DFT results

Within r2SCAN, lutetium disilicide(111) surface (Cmcm, no. 63) is found to have a surface energy of 0.8 J/m2.